Calculated properties

Q: What does RPA@PBEsol give for tetragonal CoRu<sub>2</sub>MgC (P4/mmm) (remark: doubtful: it includes the strain energy of another functional's geometry)?
A: The ΔH<sub>f</sub> is 0.07 eV atom⁻¹.

Q: What does PBEsol give for monoclinic Mg<sub>2</sub>SiGeO<sub>6</sub> (C2/m) (superlattice period 1 + 1)?
A: The ΔH<sub>f</sub> is -2.44 eV atom⁻¹.

Q: What does PBEsol give for tetragonal Zr<sub>6</sub>PbCd (P4/nmm) (superlattice period 2 + 2)?
A: The ΔH<sub>f</sub> is -0.16 eV atom⁻¹.

Q: What does RPA@r²SCAN give for MnV2Mo (Immm)?
A: The ΔH<sub>f</sub> is -0.11 eV atom⁻¹.

Q: What does PBEsol give for hexagonal YSiGe (P6/mmm) (superlattice period 1 + 1)?
A: The ΔH<sub>f</sub> is -0.58 eV atom⁻¹.

Task: estimate the r2SCAN result for IrSnPb (P4/nmm) (1 + 1 superlattice).
Answer: ΔH<sub>f</sub> -0.13 eV atom⁻¹

Q: What does PET-OMAD-S (machine-learned potential) give for L12 Pt<sub>3</sub>Ti (Pm-3m)?
A: The ΔH<sub>f</sub> is -0.88 eV atom⁻¹.

Q: What does PET-MAD-S 1.6 (machine-learned potential) give for LiCu4In (F-43m)?
A: The ΔH<sub>f</sub> is -0.10 eV atom⁻¹.

Q: What does vdW-DF2 give for tetragonal Sn<sub>2</sub>Au<sub>2</sub>La (P4/nmm) (remark: doubtful: it includes the strain energy of another functional's geometry)?
A: The ΔH<sub>f</sub> is -0.32 eV atom⁻¹.

Task: estimate the PBEsol result for hexagonal NbScC<sub>2</sub> (P6<sub>3</sub>/mmc).
Answer: ΔH<sub>f</sub> -0.59 eV atom⁻¹

Task: estimate the TM result for tetragonal TiGeO<sub>4</sub> (I4<sub>1</sub>/amd) (remark: doubtful: it includes the strain energy of another functional's geometry).
Answer: ΔH<sub>f</sub> -2.32 eV atom⁻¹

Task: estimate the LAK result for tetragonal GaInHgS<sub>4</sub> (I-4) (superlattice period 1 + 1) (remark: doubtful: it includes the strain energy of another functional's geometry).
Answer: ΔH<sub>f</sub> -0.67 eV atom⁻¹

Q: What does HSE06 give for orthorhombic FeMnMo<sub>2</sub>V<sub>4</sub> (Pmm2)?
A: The ΔH<sub>f</sub> is 0.16 eV atom⁻¹.

Q: What does HSE06 give for hexagonal GaAlAg<sub>2</sub>O<sub>4</sub> (P-6m2) (superlattice period 2 + 2)?
A: The ΔH<sub>f</sub> is -1.68 eV atom⁻¹.

Task: estimate the HSE06 result for Sc2RuCu (Fm-3m).
Answer: ΔH<sub>f</sub> -0.54 eV atom⁻¹

Task: estimate the PBEsol result for tetragonal NiRh<sub>2</sub>ScB (P4/mmm).
Answer: ΔH<sub>f</sub> -0.72 eV atom⁻¹